1. Cd1 Mg2 O4 Zn1 [Amm2]: GGA-PBEsol cell parameter a 3.331 Å, b-axis lattice constant 7.887 Å, length of lattice vector c 8.210 Å, ρ_calc 4.472 g/cm3, average nearest-neighbor distance 1.986 Å, minimum first-shell distance around Zn 1.991 Å
2. Y3InN4 [R-3m]: GGA-PBEsol V/N 13.8 Å^3/atom